{"formula": "In3AlGa2P6", "sg": "Cm", "xc": "DFT-PBEsol", "remark": "doubtful", "ε(0)": 13.1}